DFT results

| Formula | Space group | Theory | Atomic volume [Å3/atom] |
|---|---|---|---|
| KNa$_2$Au$_3$SbP | R3m | HSE | 26 |